Calculated properties

Formula & Symmetry & System & Functional & Remark & Result \\
\hline
orthorhombic RuPdSi$_{2}$ & Pmc2$_{1}$ & - & PET-OMat-S (machine-learned potential) & - & Voigt–Reuss–Hill shear modulus 92.30 GPa; E$_{VRH}$ 236.7 GPa; polycrystalline Poisson's ratio ν (Hill average) 0.282; isotropic aggregate V$_{P}$ 6.288 km s⁻¹; polycrystalline transverse sound velocity 3.463 km s⁻¹; Θ$_{D}$ (elastic) 474.3 K \\
tetragonal CaCuTeF & P4/nmm & biaxially strained by -0.75% in the (001) plane & SevenNet-0 (machine-learned potential) & - & V/N 19.1 Å³ per atom \\
Ni6InSb & P-6m2 & - & SevenNet-l3i5 (machine-learned potential) & without LO-TO splitting & highest-frequency Γ mode without LO–TO splitting 255 1/cm \\
monoclinic BaWAs$_{3}$ & C2/m & - & HSE06 & - & density of states within about 0.2 eV of the Fermi energy 0.266 states/eV per atom \\